reaction Al(CH3CH(CH2)CH3)3* → Al(CH3CH(CH2)CH3)2* + CH3CH(CH2)CH3* on Al/Ni-terminated NiAl(110) precovered with 2.4 Me-amd per nm², 1.64 nm² cell, Me-amd: N,N'-dimethylacetamidinate
functional: harmonic transition-state theory on r2SCAN+rVV10//rev-vdW-DF2
remark: the same calculation in rev-vdW-DF2 missed its lab check on clean surfaces' barriers; it may split as it lands; the layer rearranges into a higher form than its reference, and a lower one may exist; may be too fast, as any rise to the separated fragments isn't counted
200 °C forward rate constant, log10(k/s⁻¹): 5.7
300 °C forward rate constant, log10(k/s⁻¹): 6.3
400 °C forward rate constant, log10(k/s⁻¹): 6.8

Mo(CH2CHCHCH2)3 + O → Mo(CH2CHCHCH2)2(CH2CHCCH2) + OH reaction with all species adsorbed on Mo(110)
functional: harmonic transition-state theory on RPBE//rev-vdW-DF2
remark: the barrier may be far too high, as the path may not begin at the reactant's lowest pose
log10 of the forward rate constant in s⁻¹ at 200 °C, per site at unit coverages: -12.9
log10 of the forward rate constant in s⁻¹ at 300 °C, per site at unit coverages: -8.4
log10 of the forward rate constant in s⁻¹ at 400 °C, per site at unit coverages: -5.2
log10 of the backward rate constant in site⁻¹ s⁻¹ at 300 °C and unit coverages: -0.1

the reaction Ir(acac)(CO)2* → Ir(acac)(CO)* + CO* on Ir(111) precovered with 7.4 O per nm², 1.61 nm² cell, acac: acetylacetonate
functional: harmonic transition-state theory on r2SCAN+rVV10//rev-vdW-DF2
remark: the same calculation in rev-vdW-DF2 missed its lab check on clean surfaces' barriers; may be too fast, as any rise to the separated fragments isn't counted
200 °C forward rate constant, log10(k/s⁻¹): 6.5
300 °C forward rate constant, log10(k/s⁻¹): 7.6
400 °C forward rate constant, log10(k/s⁻¹): 8.4
log10 of the reactive sticking probability at 300 °C, assuming no blocking by the layer: 0.0

reaction Al(N(CH3)2)3* → Al(N(CH3)2)2* + N(CH3)2* on Al-terminated RuAl(100) precovered with 14.9 Al per nm², 1.61 nm² cell
functional: harmonic transition-state theory on r2SCAN+rVV10//rev-vdW-DF2
remark: the same calculation in rev-vdW-DF2 missed its lab check on clean surfaces' barriers; the surface itself rearranges; the layer is metastable; may be too fast, as any rise to the separated fragments isn't counted
200 °C forward rate constant, log10(k/s⁻¹): 4.6
300 °C forward rate constant, log10(k/s⁻¹): 6.1
400 °C forward rate constant, log10(k/s⁻¹): 7.2

reaction SiBr* → Br* + Si* on Si-terminated ZrSi2(021) (axes c < a < b)
functional: harmonic transition-state theory on rev-vdW-DF2
remark: this method missed its lab check on barriers
200 °C forward rate constant, log10(k/s⁻¹): 7.4
300 °C forward rate constant, log10(k/s⁻¹): 8.3
400 °C forward rate constant, log10(k/s⁻¹): 8.9
log10 of the backward rate constant in site⁻¹ s⁻¹ at 300 °C and unit coverages: 4.3

the reaction CH3CH2I* → C2H5* + I* on Ru(0001) precovered with 1.9 chd per nm², 1.59 nm² cell, chd: 1,3-cyclohexadiene
functional: harmonic transition-state theory on rev-vdW-DF2
remark: this method missed its lab check on clean surfaces' barriers; further bonds break past the saddle
200 °C forward rate constant, log10(k/s⁻¹): 12.0
300 °C forward rate constant, log10(k/s⁻¹): 12.1
400 °C forward rate constant, log10(k/s⁻¹): 12.2
log10 of the backward rate constant in site⁻¹ s⁻¹ at 300 °C and unit coverages: -0.9

reaction CCHCC* → CCHC* + C* on Si-terminated HfSi(210) (axes b < c < a)
functional: harmonic transition-state theory on optB88-vdW//rev-vdW-DF2
remark: the same calculation in rev-vdW-DF2 missed its lab check on barriers
200 °C forward rate constant, log10(k/s⁻¹): 0.1
300 °C forward rate constant, log10(k/s⁻¹): 2.4
400 °C forward rate constant, log10(k/s⁻¹): 4.0

the reaction AlH(EtCp)* → AlH* + (EtCp)* on Al/Co-terminated CoAl(110)
functional: harmonic transition-state theory on optB88-vdW//rev-vdW-DF2
remark: the same calculation in rev-vdW-DF2 missed its lab check on barriers; an adsorbate's ring lies on the surface, and has nearly left its metal; no saddle, and the path may rise further
200 °C forward rate constant, log10(k/s⁻¹): 5.7
300 °C forward rate constant, log10(k/s⁻¹): 7.0
400 °C forward rate constant, log10(k/s⁻¹): 8.0